First-principles data

According to DFT-PBEsol, a neutral Ce vacancy defect (VCe) in NaCl-type CeO (Ce-rich environment, 32 atoms per supercell) has a defect formation enthalpy ΔHf of 2.82 eV.
According to DFT-r2SCAN, a neutral Pb vacancy defect (VPb) (site 1 of 3) in orthorhombic Pb3MgS2Se2 (Pmm2, orthorhombic) (32-atom simulation cell, with respect to the elemental phases) has a defect formation enthalpy ΔHf of 2.32 eV.
According to DFT-PBEsol, a neutral Zn vacancy in CdZn2STe2 (C222) (24-atom cell, from the pure elements) has a defect formation enthalpy ΔHf of 1.63 eV.
According to DFT-PBEsol, a neutral Pt-on-Fe antisite (PtFe) in tetragonal Fe-Co-Pt compound FeCo3Pt4 (I4/mmm, tetragonal) (32-atom simulation cell, with respect to the elemental phases) has a defect formation enthalpy ΔHf of 0.47 eV.
According to MACE-MPA-0 (machine-learned potential), a neutral Al vacancy defect (VAl) (site 2 of 2) in tetragonal La-In-Al compound La5InAl4 (P4/mmm, tetragonal) (40-atom simulation cell, with respect to the elemental phases) has a defect formation enthalpy ΔHf of 1.04 eV.
At the rSCAN level, a neutral Cr vacancy defect (VCr) in cubic Hf-W-Cr compound HfWCr4 (F-43m, cubic) (24-atom simulation cell, with respect to the elemental phases) (remark: doubtful: it includes the strain energy of another functional's geometry) shows a defect formation enthalpy ΔHf of 2.58 eV.
At the DFT-r2SCAN level, a neutral Sn-on-Ti antisite (SnTi) in trigonal Sr3Ti2SnO9 (strontium titanium tin oxide) (P-3m1, trigonal) (30-atom simulation cell, with respect to the elemental phases) shows a defect formation enthalpy ΔHf of 5.14 eV.
According to PET-MAD-S 1.6 (machine-learned potential), a neutral Sr self-interstitial (Sr_i) in hexagonal Rh6SrGeAs3 (P-6m2, hexagonal) (33-atom simulation cell, with respect to the elemental phases) has a defect formation enthalpy ΔHf of 6.92 eV.
At the DFT-HSE06 level, a neutral Ga-on-Au antisite (GaAu) in tetragonal La-Au-Ga compound LaAu4Ga3 (P4/mmm, tetragonal) (32-atom simulation cell, with respect to the elemental phases) (remark: doubtful: it includes the strain energy of another functional's geometry) shows a defect formation enthalpy ΔHf of 0.03 eV.
At the DFT-HSE06 level, a neutral Rh vacancy defect (VRh) in tetragonal Sc-Rh-Au compound ScRhAu2 (P4/mmm, tetragonal) (32-atom simulation cell, with respect to the elemental phases) (remark: doubtful: it includes the strain energy of another functional's geometry) shows a defect formation enthalpy ΔHf of 2.22 eV.
According to DFT-r2SCAN, a neutral Cu self-interstitial (Cu_i) in tetragonal CaCu8As4 (calcium copper arsenide) (I4/m, tetragonal) (26-atom simulation cell, with respect to the elemental phases) has a defect formation enthalpy ΔHf of 0.95 eV.
At the MACE-MPA-0+D3(BJ) (machine-learned potential) level, a neutral Se self-interstitial (Se_i) in triclinic In3ZnAsSe4 (P1, triclinic) (36-atom simulation cell, with respect to the elemental phases) shows a defect formation enthalpy ΔHf of 1.40 eV.